Computed values

Formula  Symmetry  Case  Method  Lattice parameter along the a axis [angstrom]  Lattice constant b [angstrom]  Length of lattice vector c [angstrom]  D_calc [g/cm^3]  Average nearest-neighbor distance [angstrom]  Distance from tin to the closest atom in its first coordination shell [angstrom]
CdSn5Te6  C2/m, monoclinic  +1% equibiaxial strain in (001)  r2SCAN  7.814  13.54  7.682  6.387  3.133  3.165